{"compound": "Ni2 Pt1 S4", "space_group": "Imma, orthorhombic", "method": "DFT-HSE06", "sizes of the largest moments within atomic spheres (Ni) [μB]": 1.34}